Computed values

formula, space group, method, effective mass of electrons [m₀], lab value
SiO2, Fddd, r2SCAN meta-GGA, 0.52, "SiO2 (amorphous): electron mass 0.5 m_e (film, tunnelling effective mass, thermally grown thin oxide, Fowler-Nordheim tunnelling)"